DFT results

## amorphous LaAlO3, reaction La-O + H2O → La-OH + H-O of one molecule with one La-O bond, mean over 2 typical bonds
r2SCAN+rVV10 results
remark: barely checked against measurements; a learned potential made the glass; probably about 0.2 eV too low, to judge by coupled cluster on molecules; the search is unsure in glasses with a metal; many such bonds gave no path; the molecule may have easier ways to react; at some sites the attacked bond doesn't fully break; at some sites a higher saddle may lie on the way
barrier height ΔE‡ relative to the infinitely separated molecule and glass: 0.12 eV

## amorphous phase of In-Ga-Zn-O with 4:2:3 cation stoichiometry, O atom (bonded to 2 In, 1 Ga and 1 Zn; 2.75 Å from the defect) at interstitial H (charge +1; as a hydroxyl; nearest metals In at 2.6 Å, In at 2.6 Å, In at 2.7 Å, Ga at 2.8 Å and In at 3.0 Å)
r²SCAN results
remark: not checked against measurements; a learned potential made the glass; without the cell's charged background, about 0.2 eV higher per unit of positive charge; with the core hole its sign may differ
ΔEB(O 1s, initial state) with respect to the pristine-film O average: 0.03 eV
O 1s binding energy shift without final-state effects, relative to the same atom in the absence of the defect: 0.15 eV

## vapor-phase ligand metathesis of Si(OCH3)4 with BH3 giving SiH(OCH3)3 and BH2OCH3
PBE0-D3(BJ)//ωB97X-D3(BJ) results
remark: not checked against measurements
enthalpy barrier at 298 K with respect to the free reactants on the singlet potential energy surface: -6.5 kJ mol⁻¹

## vitreous Al3O3N, one Ar atom, at the bottleneck of one cell, ring of 5 Al, 1 N and 4 O atoms, centered 0.71 Å from the nearest atom of the unperturbed glass, shortest Ar–Al distance 2.36 Å
PBE0-D3(BJ) on r2SCAN+rVV10 geometries results
remark: not checked against measurements; a learned potential made the glass; bonds of the glass change; one of the path's saddles is unconfirmed, so the barrier may be too low
activation energy for permeation, from the gas phase to the top of the easiest path through the glass: 5.12 eV
diffusion activation energy ED (maximum along the most favourable pathway through the glass, measured from the most stable site): 3.19 eV